Computed values

monoclinic InTaO4, C-on-O substitution (C(O)) (next to 1 In and 2 Ta), 1 in 16; HSE06; substitutional energy 8.42 eV
BaIr2Sn2 in Cmme, Al substituting for Sn (4-fold site), 1 in 12; r2SCAN; substitutional energy -0.36 eV
tetragonal Y2ScZn intermetallic in P4mm, Lu-on-Y substitution (Lu(Y)) (next to 1 Sc, 8 Y and 4 Zn), 1 in 16; r²SCAN+SOC (remark: doubtful: it includes the strain energy of another functional's geometry); substitutional energy 0.02 eV
V3RuNi3Si5 in R3m, Ta substituting for V (site 2 of 3), 1 in 9; r²SCAN+rVV10 (remark: doubtful: it includes the strain energy of another functional's geometry); substitutional energy 0.01 eV